DFT results

[DFT-HSE06] B-type scandium oxide [#12]: calculated widest gap near the Fermi level = 5.263 eV, calculated gap between filled and empty levels = 5.263 eV [observed: Sc2O3 (cubic, Ia-3): band gap 6.0 eV]
[DFT-HSE06] Bi6MoO12 [R-3], P substituting for O (next to 2 Bi), 1 in 24 (remark: doubtful: the cells may differ in a second way, such as a distortion that only some of them made, so their differences needn't come from the stated change): calculated widest gap near the Fermi level = 1.574 eV, calculated gap between filled and empty levels = 1.574 eV
[mBEEF] 4H-ZnS [P63mc]: calculated widest gap near the Fermi level = 3.052 eV, calculated gap between filled and empty levels = 3.052 eV [observed: band gap 3.85 eV (4H)]
[AM05] SrAsH [R3m]: calculated widest gap near the Fermi level = 0.702 eV, calculated gap between filled and empty levels = 0.702 eV
[DFT-PBEsol] NaBiZr2O6 [#12], neutral sodium self-interstitial, 30 atoms/cell: calculated widest gap near the Fermi level = 2.177 eV, calculated gap between filled and empty levels = 0.479 eV
[B1WC] Ag2ZnGeTe4 [I-4] (remark: doubtful): calculated widest gap near the Fermi level = 0.806 eV
[HSE06+D3(BJ)] HfSnPtS6 [P3m1], neutral S vacancy (site 1 of 6), 36-atom cell: calculated widest gap near the Fermi level = 0.797 eV, calculated gap between filled and empty levels = 0.797 eV
[DD-r²SCANH] aluminum nitride [#225]: calculated widest gap near the Fermi level = 7.103 eV, calculated gap between filled and empty levels = 7.103 eV [observed: AlN (hexagonal): band gap 6.2 eV (300 K, direct)]
[DFT-HSE06] YScInN3 [#5], neutral scandium on the yttrium site (site 2 of 2), 48 atoms/cell: calculated widest gap near the Fermi level = 2.609 eV, calculated gap between filled and empty levels = 2.609 eV
[DFT-PBEsol] CsRbAuCl [#160], potassium substituting for rubidium, 1/7 substitution: calculated widest gap near the Fermi level = 2.774 eV, calculated gap between filled and empty levels = 2.774 eV
[HSEsol] CsTiO6I [P312], neutral O vacancy, 27-atom cell: calculated widest gap near the Fermi level = 3.527 eV, calculated gap between filled and empty levels = 3.527 eV
[DFT-HSE06] Sc2InN3 [#47], neutral scandium vacancy defect (site 2 of 3), 48 atoms/cell (remark: doubtful: the moment doesn't fit the electron count, so bands are partly filled on this k-mesh): calculated widest gap near the Fermi level = 1.717 eV, calculated gap between filled and empty levels = 0.000 eV, net spin moment of the cell = 2 μB, largest spin moment on one atom = 0.426 μB